HSE06-D3(BJ)//r2SCAN+rVV10 gives the reaction Al* + H(Me2amd)(g) → Al(Me2amd)* + H* (on O) (Me2amd = N,N'-dimethylacetamidinate) at a top Al atom (originally bonded to 3 O) on unmodified α-Al2O3(0001) surface (1.37 nm² supercell) (remark: not checked against measurements; a state may be metastable) a ΔE_rxn for the ligand-uptake step of -2.55 eV.
RPBE//r2SCAN+rVV10 gives the reaction Hf* + Cl* + H(Me2amd)(g) → Hf(Me2amd)* + HCl(g) (Me2amd = N,N'-dimethylacetamidinate) at a top Hf atom (originally bonded to 4 O and 3 Cl) on chlorinated monoclinic HfO2(-111), with 9.2 Cl per nm² (1.31 nm² cell) (remark: not checked against measurements; includes the strain of a crowded layer; may include a rearrangement of the surface) a ΔE_rxn for the ligand-uptake step of -1.76 eV.